LAK on r²SCAN geometries gives Zn-site-doped InGaZnO₄ (R3m, Nb/(Nb + Zn) = 6.25 at.%, N_Nb = 7.7×10²⁰ cm⁻³) (crystal with Ga and Zn in separate layers, periodic array of neutral dopants, at the undoped r2SCAN lattice, no spin-orbit coupling) (remark: the same calculation in HSE06 missed its lab check; dopant states pin the Fermi level, so the carrier count is an estimate) a conductivity effective mass along c (pristine host, rigid-band model, same electron density) of 0.440 mₑ and a rigid-band optical mass m*_opt perpendicular to c of the undoped crystal at matched electron density of 0.419 mₑ. HSE06 on r²SCAN+rVV10 geometries predicts that 2H-WS2 (P63/mmc) with P on 6.25% of the S sites (2.3×10²¹ cm⁻³) (bulk layered crystal, periodic array of neutral dopants, at the undoped r2SCAN+rVV10 lattice, no spin-orbit coupling) (remark: this method missed its lab check) has a conductivity effective mass along c for the undoped host with rigid bands at the same hole concentration of 1.11 mₑ and a hole optical effective mass perpendicular to c from the rigid bands of the pristine host at equal carrier density of 0.677 mₑ. TASK on r²SCAN geometries predicts that ZnO:Lu (P63mc, [Lu] = 1.2×10²¹ cm⁻³, 2.78% of Zn sites) (periodic array of neutral dopants, at the undoped r2SCAN lattice, no spin-orbit coupling) (remark: the same calculation in HSE06 missed its lab check) has a conductivity effective mass along c (pristine host, rigid-band model, same electron density) of 0.447 mₑ and a rigid-band optical mass m*_opt perpendicular to c of the undoped crystal at matched electron density of 0.467 mₑ. HSE06 on r²SCAN geometries gives 4H-SiC (P63mc) with Al on 6.25% of the Si sites (3.0×10²¹ cm⁻³) (periodic array of neutral dopants, site beside 4 C (hexagonal), at the undoped r2SCAN lattice, site symmetry 3m, no spin-orbit coupling) (remark: this method missed its lab check; another form is close in energy, and other methods may prefer it) a conductivity effective mass along c for the undoped host with rigid bands at the same hole concentration of 1.03 mₑ and a hole optical effective mass perpendicular to c from the rigid bands of the pristine host at equal carrier density of 1.12 mₑ. TASK on r²SCAN geometries predicts that ZnO:In (P63mc, [In] = 2.6×10²¹ cm⁻³, 6.25% of Zn sites) (periodic array of neutral dopants, at the undoped r2SCAN lattice, no spin-orbit coupling) (remark: the same calculation in HSE06 missed its lab check) has a conductivity effective mass along c (pristine host, rigid-band model, same electron density) of 0.545 mₑ and a rigid-band optical mass m*_opt perpendicular to c of the undoped crystal at matched electron density of 0.567 mₑ. LAK on r²SCAN geometries gives GaN:Si (P63mc, [Si] = 2.7×10²¹ cm⁻³, 6.25% of Ga sites) (periodic array of neutral dopants, at the undoped r2SCAN lattice, no spin-orbit coupling) (remark: the same calculation in HSE06 missed its lab check) a conductivity effective mass along c (pristine host, rigid-band model, same electron density) of 0.583 mₑ and a rigid-band optical mass m*_opt perpendicular to c of the undoped crystal at matched electron density of 0.649 mₑ. DFT-r2SCAN gives F-doped SnO₂ (P42/mnm, 2.08% of O sites substituted, 1.1×10²¹ cm⁻³) (periodic array of neutral dopants, at the undoped r2SCAN lattice, no spin-orbit coupling) (remark: the same calculation in HSE06 missed its lab check) a conductivity effective mass along c (pristine host, rigid-band model, same electron density) of 0.356 mₑ and a rigid-band optical mass m*_opt perpendicular to c of the undoped crystal at matched electron density of 0.435 mₑ. LAK on r²SCAN+rVV10 geometries predicts that substitutionally doped 2H-WS₂ (P63/mmc, Cl on S, site fraction 6.25%, N_Cl = 2.3×10²¹ cm⁻³) (bulk layered crystal, periodic array of neutral dopants, at the undoped r2SCAN+rVV10 lattice, no spin-orbit coupling) (remark: the same calculation in HSE06 missed its lab check; dopant states pin the Fermi level, so the carrier count is an estimate) has a conductivity effective mass along c (pristine host, rigid-band model, same electron density) of 0.732 mₑ and a rigid-band optical mass m*_opt perpendicular to c of the undoped crystal at matched electron density of 0.593 mₑ. TASK on r²SCAN geometries predicts that In-doped Si₃Ge (P-4m2, 1.5×10²¹ cm⁻³, 12.5% of Ge sites substituted) (ordered alloy, periodic array of neutral dopants, at the undoped r2SCAN lattice, no spin-orbit coupling) (remark: the same calculation in HSE06 missed its lab check) has a conductivity effective mass along c for the undoped host with rigid bands at the same hole concentration of 0.344 mₑ and a hole optical effective mass perpendicular to c from the rigid bands of the pristine host at equal carrier density of 0.343 mₑ. LAK on r²SCAN geometries gives Ga-site-doped InGaZnO₄ (R3m, Ge/(Ge + Ga) = 6.25 at.%, N_Ge = 7.7×10²⁰ cm⁻³) (crystal with Ga and Zn in separate layers, periodic array of neutral dopants, at the undoped r2SCAN lattice, no spin-orbit coupling) (remark: the same calculation in HSE06 missed its lab check) a conductivity effective mass along c (pristine host, rigid-band model, same electron density) of 0.400 mₑ and a rigid-band optical mass m*_opt perpendicular to c of the undoped crystal at matched electron density of 0.391 mₑ. HSE06 on r²SCAN geometries predicts that P-doped SnO₂ (P42/mnm, 4.17% of Sn sites substituted, 1.1×10²¹ cm⁻³) (periodic array of neutral dopants, at the undoped r2SCAN lattice, no spin-orbit coupling) (remark: this method missed its lab check) has a conductivity effective mass along c (pristine host, rigid-band model, same electron density) of 0.338 mₑ and a rigid-band optical mass m*_opt perpendicular to c of the undoped crystal at matched electron density of 0.416 mₑ. DFT-r2SCAN gives 4H-SiC (P63mc) with P on 6.25% of the Si sites (3.0×10²¹ cm⁻³) (periodic array of neutral dopants, site beside 4 C (quasi-cubic), at the undoped r2SCAN lattice, site symmetry 3m, no spin-orbit coupling) (remark: the same calculation in HSE06 missed its lab check; another form is close in energy, and other methods may prefer it) a conductivity effective mass along c (pristine host, rigid-band model, same electron density) of 1.37 mₑ and a rigid-band optical mass m*_opt perpendicular to c of the undoped crystal at matched electron density of 0.388 mₑ. LAK on r²SCAN geometries gives GaN (P63mc) with Se on 2.78% of the N sites (1.2×10²¹ cm⁻³) (periodic array of neutral dopants, at the undoped r2SCAN lattice, no spin-orbit coupling) (remark: the same calculation in HSE06 missed its lab check) a conductivity effective mass along c (pristine host, rigid-band model, same electron density) of 0.427 mₑ and a rigid-band optical mass m*_opt perpendicular to c of the undoped crystal at matched electron density of 0.478 mₑ. LAK on r²SCAN geometries gives 4H-SiC (P63mc) with P on 2.78% of the Si sites (1.3×10²¹ cm⁻³) (periodic array of neutral dopants, site beside 4 C (quasi-cubic), at the undoped r2SCAN lattice, site symmetry 3m, no spin-orbit coupling) (remark: the same calculation in HSE06 missed its lab check; another form is close in energy, and other methods may prefer it) a conductivity effective mass along c (pristine host, rigid-band model, same electron density) of 0.707 mₑ and a rigid-band optical mass m*_opt perpendicular to c of the undoped crystal at matched electron density of 0.387 mₑ. TASK on r²SCAN geometries gives crystalline InGaZnO₄ (R3m) at a substitutional Ti doping level of 1.4×10²¹/cm³ (Ga-site fraction 11.1%) (crystal with Ga and Zn in separate layers, periodic array of neutral dopants, at the undoped r2SCAN lattice, no spin-orbit coupling) (remark: the same calculation in HSE06 missed its lab check; dopant states pin the Fermi level, so the carrier count is an estimate) a conductivity effective mass along c (pristine host, rigid-band model, same electron density) of 0.467 mₑ and a rigid-band optical mass m*_opt perpendicular to c of the undoped crystal at matched electron density of 0.424 mₑ. TASK on r²SCAN geometries gives B-doped Si₃Ge (P-4m2, 1.5×10²¹ cm⁻³, 4.17% of Si sites substituted) (ordered alloy, periodic array of neutral dopants, site beside 4 Si, at the undoped r2SCAN lattice, site symmetry -42m, no spin-orbit coupling) (remark: the same calculation in HSE06 missed its lab check; another form is close in energy, and other methods may prefer it) a conductivity effective mass along c for the undoped host with rigid bands at the same hole concentration of 0.344 mₑ and a hole optical effective mass perpendicular to c from the rigid bands of the pristine host at equal carrier density of 0.343 mₑ.